DFT results

tetragonal Cu1 Pd1 Si2 Sr1 (space group I-4m2, No. 119)
functional: DFT (r2SCAN)
absorption of a small sphere in water (400 to 700 nm): 27 μm²/μm³
absorption of a small sphere in water (700 to 1350 nm): 7.3 μm²/μm³

tetragonal Ag3 Au1 Ba1 (space group I4mm, No. 107)
functional: DFT (r2SCAN)
absorption of a small sphere in water (400 to 700 nm): 36 μm²/μm³
absorption of a small sphere in water (700 to 1350 nm): 5.9 μm²/μm³

orthorhombic N1 Ni1 Zr2 (space group Cmcm, No. 63)
functional: DFT (r2SCAN)
absorption of a small sphere in water (400 to 700 nm): 18 μm²/μm³
absorption of a small sphere in water (700 to 1350 nm): 5.5 μm²/μm³

tetragonal Al2 Ba1 Pd2 (space group I4/mmm, No. 139)
functional: DFT (r2SCAN)
absorption of a small sphere in water (400 to 700 nm): 35 μm²/μm³
absorption of a small sphere in water (700 to 1350 nm): 3.4 μm²/μm³

tetragonal Al1 B2 Ti2 (space group P4/mbm, No. 127)
functional: DFT (r2SCAN)
absorption of a small sphere in water (400 to 700 nm): 11 μm²/μm³
absorption of a small sphere in water (700 to 1350 nm): 4.1 μm²/μm³

trigonal Ca2 Ru1 Zn6 (space group P-3m1, No. 164)
functional: DFT (r2SCAN)
absorption of a small sphere in water (400 to 700 nm): 15 μm²/μm³
absorption of a small sphere in water (700 to 1350 nm): 4.0 μm²/μm³

Ba3Mg4Ag4 (space group Immm)
functional: DFT (r2SCAN)
absorption of a small sphere in water (400 to 700 nm): 33 μm²/μm³
absorption of a small sphere in water (700 to 1350 nm): 4.8 μm²/μm³

trigonal Al2 La3 Mg1 (space group P-3m1, No. 164)
functional: DFT (r2SCAN)
absorption of a small sphere in water (400 to 700 nm): 14 μm²/μm³
absorption of a small sphere in water (700 to 1350 nm): 3.6 μm²/μm³

orthorhombic Mo5 Sb1 V6 (space group Immm, No. 71)
functional: DFT (r2SCAN)
absorption of a small sphere in water (400 to 700 nm): 8.8 μm²/μm³
absorption of a small sphere in water (700 to 1350 nm): 3.2 μm²/μm³

hexagonal Al1 Cu3 Y2 (space group P6₃/mmc, No. 194)
functional: DFT (r2SCAN)
absorption of a small sphere in water (400 to 700 nm): 19 μm²/μm³
absorption of a small sphere in water (700 to 1350 nm): 5.1 μm²/μm³

hexagonal Dy1 Ge6 Mn6 (space group P6/mmm, No. 191)
functional: DFT (r2SCAN)
absorption of a small sphere in water (400 to 700 nm): 12 μm²/μm³
absorption of a small sphere in water (700 to 1350 nm): 4.0 μm²/μm³

rock-salt EuTe (space group Fm-3m)
functional: r²SCAN+rVV10
absorption of a small sphere in water (400 to 700 nm): 5.3 μm²/μm³
absorption of a small sphere in water (700 to 1350 nm): 5.3 μm²/μm³

tetragonal As3 Ca2 Pd4 (space group I-4m2, No. 119)
functional: DFT (r2SCAN)
absorption of a small sphere in water (400 to 700 nm): 22 μm²/μm³
absorption of a small sphere in water (700 to 1350 nm): 7.8 μm²/μm³

hexagonal In1 La1 Pd1 (space group P-62m, No. 189)
functional: DFT (r2SCAN)
absorption of a small sphere in water (400 to 700 nm): 18 μm²/μm³
absorption of a small sphere in water (700 to 1350 nm): 6.1 μm²/μm³

monoclinic Al7 Cu4 Mg3 (space group C2/m, No. 12)
functional: DFT (r2SCAN)
absorption of a small sphere in water (400 to 700 nm): 8.0 μm²/μm³
absorption of a small sphere in water (700 to 1350 nm): 2.8 μm²/μm³

orthorhombic N4 O1 Sc5 (space group Immm, No. 71)
functional: DFT (r2SCAN)
absorption of a small sphere in water (400 to 700 nm): 3.0 μm²/μm³
absorption of a small sphere in water (700 to 1350 nm): 31 μm²/μm³